{"compound": "beta-Ga2O3", "system": "point defect Cr_Ga, charge 0, spin 3/2, on the Ga site with 6 O at a mean 2.00 Å, about Cs symmetry, nucleus: Ga with 6 O at 1.94 to 2.09 Å, 3.04 Å from the atom with the most spin, mean of 2 alike", "method": "HSE", "e²qQ/h for ⁶⁹Ga [MHz]": 11.1, "quadrupole asymmetry parameter": 0.21, "atomic spin population (Voronoi partitioning) [electrons]": 0.004, "s-orbital spin population in the atom's PAW sphere [electrons]": 0.004, "Np↑ − Np↓ in the atom's PAW sphere [electrons]": 0.001}
{"compound": "wurtzite GaN", "space_group": "P6_3mc", "system": "V_Ga–Si_Ga, charge +1, spin 3/2, about C1 symmetry, nucleus: Ga with 4 N at 1.92 to 1.98 Å, 5.16 Å from the atom with the most spin", "method": "r2SCAN on HSE06 geometries", "remark": "a state with opposed spins is lower; the ground state is unsure", "e²qQ/h for ⁶⁹Ga [MHz]": -11.3, "atomic spin population (Voronoi partitioning) [electrons]": -0.007}
{"compound": "ZnGaInO4", "space_group": "P2/m", "system": "point defect Cr_Ga, Ga and Zn ordered in rows, charge +1, spin 1, about Cs symmetry, nucleus: Ga with 4 O at 1.87 to 1.88 Å, 3.18 Å from the atom with the most spin", "method": "HSE", "e²qQ/h for ⁶⁹Ga [MHz]": 9.23, "quadrupole asymmetry parameter": 0.36, "atomic spin population (Voronoi partitioning) [electrons]": 0.004, "s-orbital spin population in the atom's PAW sphere [electrons]": 0.002, "Np↑ − Np↓ in the atom's PAW sphere [electrons]": 0.002}